| Crystal | System | Theory | Remark | Trap depth E_c − E_t (0/-) [eV] | Trap depth E_c − E_t (-/2-) [eV] | Acceptor ionization energy (0/-) [eV] | Trap level E_t − E_v (-/2-) [eV] |
|---|---|---|---|---|---|---|---|
| interstitial O in amorphous InGaZnO4 | at a site where it rests at charge 0 as a peroxide ion, with O bonded to In at 2.15 Å, Ga at 2.20 Å, In at 2.30 Å, and O bonded to Ga at 1.95 Å, Zn at 2.13 Å | hybrid DFT (HSE06) | a learned potential made the glass; not checked against measurements, and a related check on crystals missed; a single hole may be bound too weakly; one site in one model; includes a lasting rearrangement of the glass | -0.03 | 1.46 | 2.44 | 0.95 |